MgRhF5 (C2/c) by DFT (r2SCAN) => energy above hull 117 meV/atom, cohesive energy 4.21 eV/atom, density 4.11 g/cm³
YScSb2 (P4/mmm) by r2SCAN+rVV10 => field gradient Vzz (Y) 0.31 ×10²¹ V/m², field gradient's asymmetry (Y) 0.00, field gradient Vzz (Sc) -0.14 ×10²¹ V/m², field gradient's asymmetry (Sc) 0.00, quadrupole coupling size (Sc) 0.745 MHz, highest NQR line (Sc) 0.160 MHz
Rb6BrCl5 (C2/m) by r2SCAN+rVV10 => distance to the next valence band 0.00 eV
Tl2NiHfO6 (R3) by r2SCAN+U => largest spin moment within a sphere 1.72 μB